DFT results

non-crystalline InGaZnO₄, Zn atom (bonded to 4 O at 1.86 to 2.08 Å), defect-free, melt-quenched sample 4 by r2SCAN (remark: such values missed their lab check; a learned potential made the glass) -> quadrupole coupling C_Q of ⁶⁷Zn -21.6 MHz, field-gradient asymmetry η 0.68